Computed values

| Formula | Space group | Method | Bulk modulus B0 [GPa] |
|---|---|---|---|
| Al₄InP₄As | R3m, No. 160 | MACE-MPA-0 (machine-learned potential) | 88 |
| Na3LiSr2Se4 | Cm | PET-MAD-S 1.6 (machine-learned potential) | 32 |
| RbAuSeS | Pmc21 | SevenNet-l3i5 (machine-learned potential) | 20 |
| SnAl₅ | Cmmm, No. 65 | DFT-PBEsol | 54 |
| Ag₂SiS₃ | Cc, No. 9 | DFT-PBEsol | 64 |
| CsLi2Sb | R-3m | PET-MAD-S 1.6 (machine-learned potential) | 17 |
| Sn₃AsO₄F₃ | R3, No. 146 | DFT-PBEsol | 12 |
| CdTl4P4S | R3m | DFT-PBEsol | 55 |
| Nb₂Ta₂Hf₄SiGe₃ | C2, No. 5 | PET-OMat-S (machine-learned potential) | 157 |
| SnGeSiN₄ | Imma, No. 74 | PET-OMat-S (machine-learned potential) | 210 |
| AgRb₂F₅ | P4/mmm, No. 123 | DFT-PBEsol | 19 |
| GaIr₃Lu₂ | R-3m, No. 166 | DFT-PBEsol | 190 |
| LiVOsGe | F-43m | DFT-PBEsol | 198 |
| PtSe₂ | Fd-3m, No. 227 | PET-OMAD-S (machine-learned potential) | 35 |
| NbInF₆ | Fm-3m, No. 225 | DFT-PBEsol | 16 |
| ordered Sn₀.₃Si₀.₇ | I-4m2, No. 119 | DFT-PBEsol | 73 |
| HfTiSe3Te | P3m1 | rVV10 | 33 |
| ZnPtHfMg | F-43m, No. 216 | DFT (LDA) | 158 |
| LaCuAs | P-6m2 | DFT-PBEsol | 94 |
| Cu₄LiNa₃S₄ | C2/m, No. 12 | PET-OMat-S+D3(BJ) (machine-learned potential) | 55 |
| Al₂CdGeN₄ | I-42m, No. 121 | N12 | 186 |
| ZrHfCTe | P-6m2, No. 187 | PET-OMAD-S (machine-learned potential) | 141 |
| Ni₂Fe₃MnGe₂ | Fmmm, No. 69 | MACE-MPA-0 (machine-learned potential) | 156 |
| AlGaCuHf | Pmmm, No. 47 | DFT-PBEsol | 128 |